Computed values

clean strained-Si (001) surface (2×1, −1.5% in-plane strain), reaction Si2H6(g) → SiH3* + SiH3* (dissociative adsorption; the two halves go to facing atoms of two dimer rows) at whichever two nearby dimer atoms give the lowest path (bare Si and bare Si), A = 2.29 nm² per surface cell by transition-state theory on HSE06-D3(BJ)//r²SCAN+rVV10 (remark: r2SCAN+rVV10 missed its lab check on barriers; a state with two lone dangling bonds may have a lower, spin-polarized form) -> log10 of the rate in s⁻¹ per unoccupied site for gas-phase reactant at 1 Torr crossing the barrier at 400 °C 4.1, log10 of the rate in s⁻¹ per unoccupied site for gas-phase reactant at 1 Torr crossing the barrier at 600 °C 3.7, log10 of the rate in s⁻¹ per unoccupied site for gas-phase reactant at 1 Torr crossing the barrier at 800 °C 3.4, log10 of the rate in s⁻¹ per unoccupied site for gas-phase reactant at 1 Torr crossing the barrier at 1000 °C 3.3, log10 k_ads→TS (k in s⁻¹) at 400 °C 8.9, log10 k_ads→TS (k in s⁻¹) at 600 °C 9.7